Calculated properties

Task: estimate the RPBE ΔSCF on r²SCAN+rVV10 geometries result for a Si atom (in C3H7Cl2Si; bonded to C and 2 Cl, and to 2 Cu of the surface) of reacted Si(nPr)Cl3 (split into C3H7Cl2Si (on Cu) and Cl (on Cu)) on clean (111) surface of copper (adsorbate coverage of 1.14 per nm²) (remark: not checked against measurements; other products may be lower).
Answer: core-level Si 2p3/2 binding-energy shift (relative to Si bonded to C and 3 Cl in gaseous Si(nPr)Cl3, after adding the adsorbate-free surface's work function) -3.19 eV

Q: What does r²SCAN ΔSCF on r²SCAN+rVV10 geometries give for a Si atom (in Cl3Si; bonded to 3 Cl, and to O of the surface) of reacted SiCl4 (split into Cl3Si (on O) and Cl (on Si)) on CH3-functionalized a-SiO2 with 4.1 Si-CH3 sites per nm² (adsorbate coverage of 0.69 per nm²) (remark: not checked against measurements; one small patch, and a learned potential made the glass; other products may be lower)?
A: The ΔBE(Si 2p3/2) vs. gas-phase SiCl4 (reference Si bonded to 4 Cl) is -1.54 eV, the initial-state contribution to the Si 2p3/2 core-level shift relative to Si bonded to 4 Cl in gas-phase SiCl4 is -0.85 eV and the final-state contribution to the Si 2p3/2 core-level shift relative to Si bonded to 4 Cl in gas-phase SiCl4 is -0.69 eV.

Q: What does r²SCAN ΔSCF on r²SCAN+rVV10 geometries give for a Si atom (in C3H9Si; bonded to 3 C, and to O of the surface) of the adsorbed product of the step O-H* + SiMe3Cl → O-SiMe3* + HCl on hydroxyl-covered (0001) face of alpha-Al2O3 bearing 15.3 bridged OH groups per square nanometre (adsorbate coverage of 0.73 per nm²) (remark: not checked against measurements; the product may have lower forms)?
A: The core-level shift (CLS) of Si 2p3/2 relative to the Si atom with 3 C and one Cl as nearest neighbors in the free Me3SiCl molecule is -1.99 eV, the initial-state part of the Si 2p3/2 shift (relative to Si bonded to 3 C and Cl in gaseous SiMe3Cl) is -1.18 eV and the final-state (screening) part of the Si 2p3/2 shift (relative to Si bonded to 3 C and Cl in gaseous SiMe3Cl) is -0.81 eV.

Q: What does RPBE ΔSCF on r²SCAN+rVV10 geometries give for a Si atom (in SiH; bonded to H, and to 3 Ru of the surface) of the adsorbed product of the step SiH3(NiPr2) → SiH3* + NiPr2* on clean (0001) surface of ruthenium (adsorbate coverage of 0.99 per nm²) (remark: not checked against measurements; the product may have lower forms)?
A: The ΔEB(Si 2p3/2) relative to Si bound to 3 H and N in gaseous SiH3(NiPr2), after adding the work function Φ of the adsorbate-free surface is -1.65 eV.